Computed values

Crystal, Symmetry, Case, Functional, Largest atomic shift in the host crystal [Å]
Br3Cs4H, Cmmm, "neutral native H interstitial, 32-atom cell", r²SCAN, 2.953
B2Ba2CaPt7, C2/m, "neutral Ca-on-Pt antisite (13-fold site), 36-atom cell", r²SCAN, 0.207
Ca2Cu2Y, P4/mbm, "neutral O interstitial defect, 30-atom cell", r²SCAN, 0.138
AgF6PdRb2, I4/mmm, "neutral native Ag interstitial, 30-atom cell", PBEsol, 1.225
LuO8Ta2Y, C2, "neutral O vacancy (site 4 of 4), 24-atom cell", r²SCAN, 0.241
Au10CaPd2, P-1, "neutral native Pd interstitial, 26-atom cell", r²SCAN, 1.119
Co2Ga3Sr, Cmcm, "neutral native Co interstitial, 24-atom cell", r²SCAN, 1.133
La2GeS5, Pbam, "neutral S interstitial, 32-atom cell", r²SCAN, 0.570